First-principles data

Crystal & Space group & System & Method & Remark & Result \\
\hline
Sc4In2AlN7 & R3m, no. 160 & - & PBEsol & - & bulk modulus 208 GPa \\
beta-PbO2 & P42/mnm & -1.5% uniaxial strain along [100] & LDA & doubtful: the cells may differ in a second way, such as a distortion that only some of them made, so their differences needn't come from the stated change & lowest optical phonon at the zone centre (negative if imaginary) 89.18 cm⁻¹ \\
HfZr2N & C2 & +1% uniaxial strain along [100], other dimensions held & r2SCAN & without LO-TO splitting & top optical phonon 497 cm-1 \\
dreyerite (BVO) & - & (001) in-plane biaxial strain of +1.5% & HISS & - & theoretical band gap 4.54 eV \\
BiSbP2S2 & P1 & - & optB88-vdW & doubtful: the reference from which the result counts may be unsound & energy of mixing from SbPS and BiPS in the P1 structure 0.713 meV/atom \\
CdIn2Te2Se2 & C2, no. 5 & - & r2SCAN & doubtful & static permittivity 10.9 \\
MnP-type platinum monogermanide & Pnma, no. 62 & (001) in-plane biaxial strain of +3% & r²SCAN+D3(BJ)-ATM & - & density of states within about 0.2 eV of the Fermi level 0.228 states/eV per atom; energy relative to the unstrained cell 20.52 meV/atom; mean in-plane stress, positive in tension 6.472 GPa \\
CdSnO3 & P21/m & - & AM05 & - & volume 15.2 Å³/atom \\